DFT results

Task: estimate the r2SCAN result for a neutral P interstitial in ZrNiSi (space group Pnma) (24-atom cell, from the pure elements).
Answer: E_form 1.4 eV

Q: What does PBEsol give for TiPd2In (space group Fm-3m) (remark: without LO-TO splitting)?
A: The highest-frequency Γ mode without LO–TO splitting is 186 cm-1.

Q: What does BLYP give for an As atom occupying an O lattice site (3-fold site) in orthorhombic LaInO3 (space group Pnma) (1 in 24)?
A: The computed maximum bandgap in the neighbourhood of the Fermi energy is 1.289 eV and the computed gap between the highest occupied and lowest unoccupied levels is 0.242 eV.

Task: estimate the PBEsol result for the (110) PtPd2Cu surface (space group Cmcm) (10.8 Å film) (remark: doubtful).
Answer: DOS within ~0.2 eV of EF 1.421 states/eV per atom

Task: estimate the HSE06 result for Ba4SbBr5 (space group C2/m).
Answer: formation enthalpy -2.2 eV per atom

Task: estimate the r2SCAN result for Ti2CAs (space group P6_3/mmc).
Answer: DOS within ~0.4 eV of EF 0.545 states/eV per atom

Q: What does PBEsol give for the (100) surface of K2CdSnS4 (space group C2) (17.7 Å film)?
A: The surface energy γ is 0.2 J/m².

Q: What does r2SCAN give for neutral interstitial O in Mg2Si (space group P4/nmm) (24-atom cell)?
A: The DOS within ~0.4 eV of EF is 0.201 states/eV per atom.